First-principles data

In2Al3PAs4 (space group Imm2), +3% biaxial strain in the (001) plane
functional: GGA-PBEsol
lattice parameter a: 4.218 Å
cell length b: 4.229 Å
lattice parameter c: 27.97 Å
mass density: 4.268 g/cm^3
mean NN distance: 2.500 Å
d_min(Al–first shell): 2.432 Å

GeH4 (space group C2/c, no. 15)
functional: HSE06 hybrid DFT
calculated direct band gap: 2.124 eV

Ca2Ag8BiSb (space group P-4m2)
functional: SG4
D(E) averaged from about 0.4 eV below to about 0.4 eV above EF: 0.341 states/eV per atom

InZn2FeN (space group P4/mmm, no. 123)
functional: GGA-PBEsol
remark: not the ground state
enthalpy of formation: 0.28 eV atom⁻¹

VMo3S7Te (space group Pm, no. 6)
functional: rev-vdW-DF2
enthalpy of formation: -0.92 eV atom⁻¹

Pt3Zr (space group I4/mmm, no. 139), keeping the ZrAl3 lattice
functional: GGA-PBEsol
elastic Debye temperature θD: 272.2 K

Hg4CdZnS2Se4 (space group Cm, no. 8)
functional: r2SCAN meta-GGA
cell volume per atom: 27.0 Å^3/atom

Sn4Cu2Ag (space group R-3m, no. 166)
functional: mBEEF
remark: doubtful: it includes the strain energy of another functional's geometry
enthalpy of formation: -0.03 eV atom⁻¹

Ag7Pb3 (space group C2/m)
functional: HSE06 hybrid DFT
cell volume per atom: 21.1 Å^3/atom

C6H9N3S2 (space group P21, no. 4)
functional: DFT-LDA
electron effective mass m*: 1.81 m_0

ordered LiTaSe0.5S1.5 (space group P3m1, no. 156)
functional: r2SCAN meta-GGA
cell volume per atom: 16.3 Å^3/atom

Rb3ClBr2 (space group P-3m1, no. 164)
functional: MACE-MPA-0+D3(BJ) (machine-learned potential)
shear modulus (VRH average): 6.66 GPa
aggregate Young's modulus Y (VRH): 17.29 GPa
C11: 22.60 GPa
C12: 7.66 GPa
C13: 11.89 GPa
C33: 20.74 GPa